First-principles data

Q: What does GFN1-xTB (tight binding) give for Co3Ni2Si10 (Immm) (+3.6% shear strain between [001] and [100])?
A: The E_strain is 1.058 meV/atom and the tangential stress is 0.678 GPa.

Q: What does DFT-PBE give for ordered Mg0.5Zn0.5O (P3m1, #156) (uniaxially strained by -3% along [0001])?
A: The E_strain is 3.952 meV/atom and the tension-positive uniaxial stress is -2.952 GPa.

Task: estimate the DFT-r2SCAN result for LiNi6P4 (P-6m2, #187).
Answer: DOS within ~0.4 eV of E_F 0.478 states/eV per atom

Q: What does DFT-PBE give for Co3NiSi8 (C2/m) (+1.6% biaxial strain in the (100) plane) (remark: doubtful)?
A: The E_strain is 6.571 meV/atom.

Task: estimate the RPBE result for K2PtH6 (Fm-3m).
Answer: calculated direct band gap 4.447 eV

Task: estimate the PET-MAD-S 1.6 (machine-learned potential) result for ordered InP0.5As0.5 (P3m1, #156).
Answer: volume 27 Å3/atom

Q: What does DFT-PBEsol give for antiperovskite Fe3RhN?
A: The volume is 11 Å3/atom.

Q: What does PET-OMat-S (machine-learned potential) give for ThGa2 (P6/mmm, #191) (biaxially strained by -0.75% in the (0001) plane) (remark: without LO-TO splitting)?
A: The highest phonon wavenumber at q = 0 (without LO–TO splitting) is 265 cm-1.

Experiment gives unstrained SiC (cubic, F-43m) a smallest direct gap of 6.0 eV (300 K).
Q: What does PBE0@PBE give for 2H-SiC (P63mc) (-1.5% uniaxial strain along [11-20])?
A: The calculated direct band gap is 5.772 eV.

Task: estimate the DFT-PBEsol result for α-lithium gallate (uniaxial strain ∥ [11-20]: +2.4%, transverse dimensions constant).
Answer: electron effective mass m* 0.39 m₀

Q: What does WC give for ordered CdS0.5Se0.5 (P-4m2, #115)?
A: The volume is 26 Å3/atom.

Q: What does DFT-PBEsol give for CrHf4NbN6 (P-3m1, #164)?
A: The density is 12.13 g/cm³, the average nearest-neighbor distance is 2.192 Å, the length of lattice vector a is 3.150 Å, the lattice parameter c is 15.03 Å and the ⟨d_NN⟩ (Hf site, 6-fold coordination) is 2.232 Å.

Task: estimate the DFT-r2SCAN result for LiNa2CuSe2 (P-6m2, #187) (+1% biaxial strain in (0001), no Poisson relaxation).
Answer: E_strain 1.682 meV/atom and mean in-plane stress (negative in compression) 1.320 GPa

Q: What does DFT-HSE06 give for a 2D sheet of hafnium triselenide?
A: The calculated electronic band gap is 1.0 eV.

Q: What does r2SCANh give for GeSi2 (Imm2, #44) (at 0.5 GPa)?
A: The calculated electronic band gap is 1.2 eV.

Q: What does PET-OMat-S+D3(BJ) (machine-learned potential) give for HgZnTe2 (P-4m2) (-1.5% uniaxial strain along [110]) (remark: without LO-TO splitting)?
A: The highest phonon wavenumber at q = 0 (without LO–TO splitting) is 175 cm-1.